Computed values

formula & symmetry & method & result \\
\hline
AgAs2Se2Br2 & C2/m & r²SCAN+rVV10 & theoretical bandgap energy 0.0 eV \\
C8H8Cl2CuNO2 & P-1 & r²SCAN+rVV10 shifted to the HSE06 gap & static index of refraction (electronic only) 1.86; electronic dielectric constant 3.45; real part of the complex refractive index at 589 nm 1.95; birefringence Δn at long wavelengths 0.298; birefringence value (Δn) at λ = 589 nm 0.368; Abbe's number 10 \\
Mn5Si3 & I4/mcm & r2SCAN & d ln M/d ln V 1.08; hydrostatic bulk modulus 120 GPa \\
Ca3Au2Pb3 & P-62m & r2SCAN & ε_2^inter(3 eV) 8.5; ε_2^inter(5 eV) 5.8 \\
NiPd2Ga8 & C2/m & r2SCAN & product of resistivity and electron mean free path along the least favourable axis 15.4 ×10⁻¹⁶ Ω m² \\
Ca3In2Ga9 & Immm & r2SCAN & unscreened free-carrier plasma energy ħω_p 5.26 eV; smallest principal Drude plasma energy ħω_p 4.68 eV; position of the lowest plasmon resonance 12.95 eV; LSPR quality factor −ε′/ε″ (λ = 633 nm) 0.14; solar energy absorption of an opaque layer 32 %; daylight transmittance of a 10 nm film 14 % \\
RbLi2CeI6 & R3 & r²SCAN+U & local magnetic moment on Ce 1.03 μ_B \\
LiEuAs2O7 & P1 & r2SCAN & hole effective mass at 19° from [101] 3.4 m0; hole effective mass at 19° from [01−1] 6.7 m0; hole effective mass at 4° from [1−1−1] 36 m0 \\